Calculated properties

Cr12Al17 in I-43m by r²SCAN (remark: With all its spins parallel, the crystal lies 166 meV per spin above this order in r2SCAN, which is far less than in the model. So its spins don't follow the model, and none of these values can be relied on) => mean spins with what they induce (Cr) 2.79 μB
cesium ruthenium fluoride Cs3RuF6 in C2/m, no. 12 by r²SCAN => mean spins with what they induce (Ru) 1 μB
strontium iridium oxide Sr3IrO6 in P21/c, no. 14 by r²SCAN => mean spins with what they induce (Ir) 2.89 μB
PbEu(OH)2Br2 in Cm by r2SCAN+U => mean spins with what they induce (Eu) 6.99 μB
BaEu2P2O8 in R-3m, no. 166 by r2SCAN+U => mean spins with what they induce (Eu) 6.99 μB
RbVBP2O9H in P21/c, no. 14 by r2SCAN+U => mean spins with what they induce (V) 2 μB
Sr3FeN3 in Cmcm by r²SCAN (remark: Some of its fitted couplings may be false, so none of these values can be relied on) => mean spins with what they induce (Fe) 3 μB
Gd2SBr2 in R-3m, no. 166 by r²SCAN => mean spins with what they induce (Gd) 7.14 μB
GdTaO4 in Cmc21 by r²SCAN => mean spins with what they induce (Gd) 7 μB
Ti-Cu-Zn compound Ti4CuZn3 in P4/mmm, no. 123 by r²SCAN => mean spins with what they induce (Ti) 0.92 μB
magnesium iron fluoride Mg2FeF6 in P42/mnm, no. 136 by r2SCAN+U => mean spins with what they induce (Fe) 4 μB
Ti3NiBi2Pb2O12 in P1, no. 1 by r2SCAN+U => mean spins with what they induce (Ni) 2 μB
GdTeAt in Pmmn, no. 59 by r2SCAN+rVV10 => mean spins with what they induce (Gd) 7 μB
Cs2LiVCl6 in P-3m1 by r2SCAN+U+rVV10 => mean spins with what they induce (V) 2 μB
Hf2RuGa2 in P4/mbm by r²SCAN => mean spins with what they induce (Ru) 0.21 μB
Ni2MnF6 in P-31m by r2SCAN+U => mean spins with what they induce (Ni) 2 μB, mean spins with what they induce (Mn) 5 μB
manganese rhodium iridium oxide MnRh2IrO8 in Cmmm, no. 65 by r²SCAN => mean spins with what they induce (Mn) 1.56 μB
Ti-Co-Pd-Ga compound TiCoPdGa in F-43m, no. 216 by r²SCAN => mean spins with what they induce (Co) 1.85 μB
CaMnSi in P4/nmm by r²SCAN => mean spins with what they induce (Mn) 4.29 μB
YGdO2Br2 in P4mm, no. 99 by r2SCAN+rVV10 => mean spins with what they induce (Gd) 7 μB
rubidium silver mercury fluoride Rb2AgHgF6 in Fm-3m, no. 225 by r²SCAN => mean spins with what they induce (Ag) 0.72 μB
Nb-Mn-Co compound Nb2Mn3Co in R-3m, no. 166 by r²SCAN (remark: With all its spins parallel, the crystal lies 9.2 meV per spin above this order in r2SCAN, which is far less than in the model. So its spins don't follow the model, and none of these values can be relied on) => mean spins with what they induce (Mn) 2.01 μB, mean spins with what they induce (Co) 1.4 μB
chromium ruthenium nitride Cr3RuN in Pm-3m, no. 221 by r²SCAN => mean spins with what they induce (Cr) 2.42 μB
CuCd2P2O8 in P-1, no. 2 by r2SCAN+U => mean spins with what they induce (Cu) 1 μB
CrTmTeO6 in P-31c, no. 163 by r2SCAN+U => mean spins with what they induce (Cr) 3 μB
FeSrOSe in Cmc21, no. 36 by r²SCAN => mean spins with what they induce (Fe) 4 μB
K6CuSi2O8 in P-1 by r2SCAN+U => mean spins with what they induce (Cu) 1 μB
CoZn6 in Fm-3m by r²SCAN => mean spins with what they induce (Co) 1.09 μB
B19 PdTi by r²SCAN => mean spins with what they induce (Ti) 0.92 μB
radium actinium ruthenium oxide Ra2AcRuO6 in C2/m, no. 12 by r²SCAN => mean spins with what they induce (Ru) 2.93 μB
calcium copper iridium oxide Ca2CuIrO6 in P-1, no. 2 by r²SCAN => mean spins with what they induce (Cu) 0.80 μB, mean spins with what they induce (Ir) 2.63 μB
Sc-Zr-Zn compound Sc3Zr2Zn in P4/mmm, no. 123 by r²SCAN (remark: With all its spins parallel, the crystal lies 5.1 meV per spin above this order in r2SCAN, which is far less than in the model. So its spins don't follow the model, and none of these values can be relied on) => mean spins with what they induce (Zr) 0.52 μB